DFT results

formula; space group; system; functional; result
La4Rh7B4; Cm; -; GGA-PBE; magnetization M 0.00 Bohr magnetons per atom
RhCuAl; P2/m; -; r²SCAN; magnetization M 0.00 Bohr magnetons per atom
GdCu2Si2; I4/mmm; -; GGA-PBE; formation enthalpy -0.60 eV atom⁻¹
MnVN; I41md; -; the learned potential PET-OMATPES, at its own relaxed structure and not DFT's; "mean atomic volume of the MLFF-optimized structure 11.23 A^3/atom; E_f (MLIP energies, MLIP-relaxed geometries) -0.699 eV atom⁻¹; ML-potential decomposition energy (negative if stable, all structures relaxed with the same potential) 183 meV/atom"
Tl4BaSBr4; I4/mmm; -; r²SCAN; "theoretical density 5.98 g cm⁻³; cohesive energy 3.12 eV atom⁻¹"
LiScHf2N4; I-4m2; -; r²SCAN; "theoretical density 8.63 g cm⁻³; cohesive energy 6.51 eV atom⁻¹; DOS at EF 0.05 per eV per atom"
Na2AgAs; Cmcm; -; DD-RSH-CAM with spin-orbit coupling; calculated bandgap energy 1.47 eV
Ca2BiF7; Fmm2; -; HSE; "calculated smallest direct gap 7.02 eV; theoretical density 5.11 g cm⁻³"
LaMgAl; Imma; compare: mixture; GGA-PBEsol; "GGA-PBEsol atomic volume 24.04 A^3/atom; formation energy calculated with the PBEsol functional -0.301 eV atom⁻¹"
Ba3CoO4; P21/m; -; r2SCAN+U; "theoretical density 5.73 g cm⁻³; E_hull (compound itself excluded from the hull) 61 meV/atom"
AgPb2(PO4)2; P-1; -; r²SCAN; "theoretical density 5.87 g cm⁻³; E_hull (compound itself excluded from the hull) 13 meV/atom; cohesive energy 4.76 eV atom⁻¹"
SrLaAsTe; P4/mmm; -; r2SCAN+rVV10; formation enthalpy -1.82 eV atom⁻¹
Li3AuS2; Ibam; -; HSE06+D3; magnetization M 0.00 Bohr magnetons per atom
Ba2BiTaO6; R-3; -; DD-r2SCANH with spin-orbit coupling; Eg^dir − Eg (DD-r2SCANH) 0.03 eV
Mn2RuBe3; P-3m1; -; r²SCAN; formation enthalpy -0.24 eV atom⁻¹
CaSiN2; I-42d; -; an optimally tuned hybrid (PBE-based); "calculated difference between the minimum direct gap and the fundamental gap with the optimally tuned hybrid functional 0.18 eV; tuned short-range Fock exchange fraction α 24.4 %; spread of the Wannier function used for tuning 1.61 Å²"